DFT results

At the ωB97M-V//ωB97X-D3(BJ) level, gaseous Mo(acac) (name: (acetylacetonato)molybdenum) (remark: not checked against measurements; a ground state's spin is unsure) shows a vertical IP of 5.70 eV and an IE_ad of 5.31 eV. According to ωB97M-V//ωB97X-D3(BJ), gaseous SnH(CF3) (name: hydrido(trifluoromethyl)tin) (remark: not checked against measurements) has a vertical IP of 9.47 eV, an IE_ad of 8.98 eV, an EA_v of 1.61 eV, an AEA of 1.72 eV and a vertical photodetachment energy of the anion of 1.77 eV. According to B2GP-PLYP-D3(BJ)//ωB97X-D3(BJ), gaseous Pt(acac) (name: (acetylacetonato)platinum) (remark: not checked against measurements) has a vertical IP of 7.41 eV, an IE_ad of 6.99 eV, an EA_v of 0.92 eV, an AEA of 1.18 eV and a vertical photodetachment energy of the anion of 1.63 eV. According to CCSD(T)//ωB97X-D3(BJ), gaseous BiBr (name: bismuth monobromide) (remark: not checked against measurements) has a vertical IP of 8.01 eV, an IE_ad of 8.03 eV, an EA_v of 1.48 eV, an AEA of 1.72 eV and a vertical photodetachment energy of the anion of 1.70 eV. At the ωB97M-V//ωB97X-D3(BJ) level, gaseous Zr(NMe2)3 (name: tris(dimethylamido)zirconium) (remark: not checked against measurements) shows a vertical IP of 5.27 eV and an IE_ad of 5.17 eV. At the ωB97M-V//ωB97X-D3(BJ) level, gaseous AlCl2(NCO) (name: dichloro(isocyanato)aluminium) (remark: not checked against measurements) shows a vertical IP of 11.41 eV, an IE_ad of 10.99 eV, an AEA of 1.26 eV and a vertical photodetachment energy of the anion of 2.55 eV. According to PBE0-D3(BJ)//ωB97X-D3(BJ), gaseous As(SH)2 (name: bis(sulfanyl)arsenic) (remark: not checked against measurements) has a vertical IP of 7.56 eV, an IE_ad of 7.43 eV, an EA_v of 0.92 eV, an AEA of 1.68 eV and a vertical photodetachment energy of the anion of 1.96 eV. At the B2GP-PLYP-D3(BJ)//ωB97X-D3(BJ) level, gaseous GeCl2(py) (name: dichloro(pyridine)germanium) (remark: not checked against measurements) shows a vertical IP of 8.73 eV, an IE_ad of 7.99 eV, an EA_v of 0.47 eV, an AEA of 0.96 eV and a vertical photodetachment energy of the anion of 1.28 eV.